Computed values

compound & symmetry & method & result \\
\hline
Sn2MoSiO6 & R3 & DFT (r2SCAN) & density of states within about 0.4 eV of the Fermi energy 0.284 states/eV per atom; spin polarization around the Fermi energy 100 %; highest spin magnetic moment among all atomic sites 1.714 Bohr magnetons \\
AgAuCuZn & F4̄3m, no. 216 & DFT (PBEsol) & elastic tensor component C44 74.63 GPa; direction-averaged Drude plasma frequency 8.997 eV; orientationally averaged ρλ figure of merit 7.764 10⁻¹⁶ Ω m²; Poisson's ratio from the Hill-averaged bulk and shear moduli 0.418 \\